Simulation summary

Within PBE+U, tetragonal Ba2 O6 Ti1 Zr1 in No. 123 (started as Pmm2) (remark: doubtful: it includes the strain energy of another functional's geometry) is found to have a ΔE (vs. P4/mmm phase) of -0.02 meV/atom.

tetragonal O6 Sr2 Ti1 Zr1 in No. 99 was studied in DFT (PBEsol), where its ΔE (vs. P4/mmm phase) equals 1.10 meV/atom.

Pb2HfTiO6 in R3m was studied in SCAN (remark: doubtful: it includes the strain energy of another functional's geometry), where its ΔE (vs. P4/mmm phase) equals -30.43 meV/atom.

Within WC, monoclinic Ba1 O6 Sr1 Ti2 in No. 8 (remark: doubtful: it includes the strain energy of another functional's geometry) is found to have a ΔE (vs. P4/mmm phase) of 1.20 meV/atom.

fluorite-type FeSi2 was studied in r2SCAN meta-GGA (remark: doubtful: it includes the strain energy of another functional's geometry), where its ΔE (vs. P4/mmm phase) equals 117.7 meV/atom.

tetragonal Hf1 O6 Pb2 Sn1 in No. 99 was studied in DFT (PBE) (remark: doubtful: it includes the strain energy of another functional's geometry), where its ΔE (vs. P4/mmm phase) equals -24.73 meV/atom.

rhombohedral Na1 Pb1 in No. 166 was studied in optB88-vdW (remark: doubtful), where its ΔE (vs. P4/mmm phase) equals 56.59 meV/atom.